{"formula": "monoclinic ordered PbS0.2Te0.8", "sg": "C2/m", "xc": "PBEsol", "remark": "without LO-TO splitting", "top zone-centre optical mode [cm⁻¹]": 158}
{"formula": "cubic Laves phase NbCr2", "case": "biaxial ε_∥ = +1%, (001) plane", "xc": "HISS", "remark": "without LO-TO splitting", "top zone-centre optical mode [cm⁻¹]": 441}
{"formula": "AgCu2PS4", "sg": "Pmn21", "case": "+0.8% biaxial strain in the (001) plane", "xc": "r2SCAN", "remark": "without LO-TO splitting", "top zone-centre optical mode [cm⁻¹]": 496}
{"formula": "cubic Zr3As4", "sg": "I-43d", "xc": "PBEsol", "remark": "without LO-TO splitting", "top zone-centre optical mode [cm⁻¹]": 237}